## orthorhombic AuPdSn8(010) slab (space group C222), 5.8-Å-thick slab
DFT (PBEsol) results
surface energy σ: 0.4 J m⁻²

## hcp Ag(0001) slab, 7.1-Å-thick slab
DFT-LDA results
surface energy σ: 1.2 J m⁻²
measured: Ag (phase not stated): mean surface energy 1.12 J/m² (at melting point)

## rhombohedral FePd(11-20) slab (space group R-3m), 4.0-Å-thick slab
DFT (PBEsol) results
surface energy σ: 2.1 J m⁻²

## Tl6TeO6 (space group R-3), (0001) surface, 7.5 Å film
DFT (PBE) results
surface energy σ: 0.1 J m⁻²

## cubic CdTe(110) slab (space group F-43m), 9.2-Å-thick slab
CHGNet 0.3.0 (machine-learned potential) results
surface energy σ: 0.1 J m⁻²

## SrZn2As2 (space group P-3m1), (11-20) surface, 6.4 Å film
DFT (PBE) results
surface energy σ: 0.6 J m⁻²

## WC-type NTa(11-20) slab, 8.8-Å-thick slab
DFT (PBE) results
remark: doubtful: it includes the strain energy of another functional's geometry
surface energy σ: 3.1 J m⁻²

## hexagonal NaPSr(10-10) slab (space group P-62m), 6.7-Å-thick slab
DFT (PBEsol) results
remark: doubtful: it includes the strain energy of another functional's geometry
surface energy σ: 0.8 J m⁻²

## orthorhombic O4RuTi(010) slab (space group Cmmm), 13.2-Å-thick slab
PET-OMat-S (machine-learned potential) results
surface energy σ: 0.5 J m⁻²

## monoclinic Cu5Ni(010) slab (space group C2/m), 3.8-Å-thick slab
r2SCAN meta-GGA results
remark: doubtful: it includes the strain energy of another functional's geometry
surface energy σ: 1.9 J m⁻²

## monoclinic As2BaGa2(010) slab (space group P21/c), 14.8-Å-thick slab
PET-MAD-S 1.6 (machine-learned potential) results
surface energy σ: 0.8 J m⁻²

## trigonal N2TiW(10-10) slab (space group P-3m1), 9.8-Å-thick slab
DFT (PBEsol) results
surface energy σ: 1.6 J m⁻²

## wurtzite AlN(10-10) slab (space group P63mc), 10.8-Å-thick slab
optB86b-vdW results
remark: doubtful: it includes the strain energy of another functional's geometry
surface energy σ: 2.5 J m⁻²

## tetragonal F4GaK(100) slab (space group I-4m2), 3.7-Å-thick slab
LAK results
remark: doubtful: it includes the strain energy of another functional's geometry
surface energy σ: 0.2 J m⁻²

## PtNiGeSi (space group P21/m), (010) surface, 5.3 Å film
PET-OMat-S (machine-learned potential) results
surface energy σ: 1.3 J m⁻²

## rhombohedral AuInTe2(11-20) slab (space group R3m), 4.5-Å-thick slab
PET-OMat-S (machine-learned potential) results
surface energy σ: 0.1 J m⁻²

## rhombohedral Al2Co3Cu3(10-10) slab (space group R-3m), 5.8-Å-thick slab
DFT (PBEsol) results
surface energy σ: 2.3 J m⁻²

## rhombohedral Al2CO(11-20) slab (space group R3m), 4.8-Å-thick slab
DFT (PBEsol) results
surface energy σ: 1.6 J m⁻²

## cubic Cr(111) slab (space group Im-3m), 4.1-Å-thick slab
r2SCAN meta-GGA results
surface energy σ: 3.6 J m⁻²
measured: Cr (Im-3m): mean surface energy 2.3 J/m² (solid at melting point)

## tetragonal BiHfZn(110) slab (space group P4/mmm), 4.6-Å-thick slab
r2SCAN meta-GGA results
remark: doubtful: it includes the strain energy of another functional's geometry
surface energy σ: 0.6 J m⁻²

## L10 AuCu(110) slab, 6.0-Å-thick slab
MACE-MPA-0 (machine-learned potential) results
surface energy σ: 1.0 J m⁻²

## D019 Co3Mo(0001) slab, 6.1-Å-thick slab
r2SCAN meta-GGA results
remark: doubtful: it includes the strain energy of another functional's geometry
surface energy σ: 2.7 J m⁻²

## hexagonal ClLi(11-20) slab (space group P63mc), 5.9-Å-thick slab
DFT (PBE) results
surface energy σ: 0.2 J m⁻²

## ε-Ag3Sn(100) slab (space group Pmmn), 4.8-Å-thick slab
DFT (PBEsol) results
surface energy σ: 0.8 J m⁻²

## monoclinic ordered Sc0.5In0.5N(010) slab (space group C2/m), 6.5-Å-thick slab
DFT (PBEsol) results
surface energy σ: 2.1 J m⁻²

## monoclinic ordered In0.5Ga0.5AlS3(010) slab (space group Cm), 5.5-Å-thick slab
DFT (PBEsol) results
surface energy σ: 0.4 J m⁻²

## trigonal CGePbSn(11-20) slab (space group P3m1), 8.1-Å-thick slab
PET-OMAD-S (machine-learned potential) results
surface energy σ: 0.6 J m⁻²

## orthorhombic CoCuNi(100) slab (space group Imm2), 3.7-Å-thick slab
PET-OMat-S (machine-learned potential) results
surface energy σ: 2.2 J m⁻²

## tetragonal LaPt2Si2(110) slab (space group P4/nmm), 4.3-Å-thick slab
DFT (PBEsol) results
surface energy σ: 1.5 J m⁻²

## orthorhombic ordered Ga0.5Al0.5N(100) slab (space group Pmn21), 6.3-Å-thick slab
DFT-LDA results
remark: doubtful: it includes the strain energy of another functional's geometry
surface energy σ: 2.2 J m⁻²

## orthorhombic ordered Zr0.5Ti0.5Si(010) slab (space group Pmn21), 20.1-Å-thick slab
PBE+rVV10L results
remark: doubtful: it includes the strain energy of another functional's geometry
surface energy σ: 2.7 J m⁻²

## tetragonal CaN2(100) slab (space group I4/mmm), 7.2-Å-thick slab
DFT (PBEsol) results
remark: doubtful: it includes the strain energy of another functional's geometry
surface energy σ: 0.7 J m⁻²